Calculated properties

Formula, Symmetry, Theory, Remark, Energy of mixing from Cd3Zn3S2Se4 and Cd3Zn3S2Te4 in the Pm structure [meV/atom]
Cd3Zn3S2Te2Se2, Pm, LDA, doubtful: it includes the strain energy of another functional's geometry, 1.085